GaMe3 adsorbed on bare Ge(111), with adatoms and rest atoms (2×2), coverage 0.60 per nm², intact / rev-vdW-DF2//r2SCAN+rVV10 (remark: the same calculation in r2SCAN+rVV10 missed its lab check; at best metastable, as a reacted form is lower in r2SCAN+rVV10) / energy of adsorption, negative when adsorption is favorable -0.68 eV
zinc blende GaAs (No. 216), defect pair of a Ga monovacancy and the H interstitial, charge -2, C3v symmetry, local vibrational mode: the highest of 2, mainly a stretch of As-H / r2SCAN / 1D anharmonic fundamental frequency along this mode 2049 cm⁻¹ / anharmonic first-overtone frequency 3975 cm⁻¹ / anharmonic v = 0 → 1 transition wavenumber on deuteration (H → D) 1483 cm⁻¹ / anharmonic isotopic frequency ratio ν_H/ν_D 1.382 / relative anharmonic shift from the harmonic wavenumber -5.4 %
RuF3* → RuF2* + F* on Al/Ru-terminated RuAl(110) / rev-vdW-DF2 (remark: further bonds break past the saddle) / breaking Ru-F bond distance at the TS 2.80 Å / ν‡ (magnitude of the imaginary frequency, fixed slab) 201 cm⁻¹ / net Bader charge on the adsorbate in the activated complex -1.62 e / ZPE correction to E_a,fwd -0.05 eV
rutile SnO2, Zn-for-Sn substitution, charge +2, spin 2, about C2v symmetry, nucleus: Sn with 6 O at 2.01 to 2.16 Å, 2.16 Å from the atom with the most spin, mean of 2 alike / HSE06 (remark: a lower, rearranged state exists; the isotropic part lacks core polarization) / principal ¹¹⁹Sn hyperfine coupling constant of smallest magnitude 35.6 MHz / intermediate-magnitude principal value of the ¹¹⁹Sn hyperfine tensor 36.4 MHz / tin-119 hyperfine tensor eigenvalue with the largest absolute value 39.9 MHz